* h-BN [#194], N(B)-N(B) complex, at the measured lattice, charge -1, spin 1/2, about C1 symmetry, nucleus: B with 3 N at 1.45 to 1.48 Å, 2.49 Å from the atom with the most spin: hybrid DFT (HSE06) (remark: a lower, rearranged state exists) quadrupole coupling eQVzz/h of ¹¹B 3.38 MHz, field-gradient asymmetry η 0.13, net spin on the atom (in its Voronoi cell) 0.035 electrons, net s spin on the atom (in its PAW sphere) 0.003 electrons, net p spin on the atom (in its PAW sphere) 0.020 electrons
* alpha-quartz SiO2, B(Si)-K(i) complex, charge +1, spin 1/2, about C1 symmetry, nucleus: B with 3 O at 1.35 to 1.38 Å, part of the defect, 2.79 Å from the atom with the most spin: hybrid DFT (HSE06) quadrupole coupling eQVzz/h of ¹¹B 3.28 MHz, field-gradient asymmetry η 0.26, net spin on the atom (in its Voronoi cell) -0.001 electrons
* zinc-blende GaAs [#216], B(Ga)-Va(Ga) complex, charge -2, spin 1/2, about Cs symmetry, nucleus: B with 4 As at 2.13 to 2.16 Å, part of the defect, 2.13 Å from the atom with the most spin: hybrid DFT (HSE06) quadrupole coupling eQVzz/h of ¹¹B 0.18 MHz, net spin on the atom (in its Voronoi cell) 0.013 electrons, net s spin on the atom (in its PAW sphere) -0.002 electrons, net p spin on the atom (in its PAW sphere) -0.002 electrons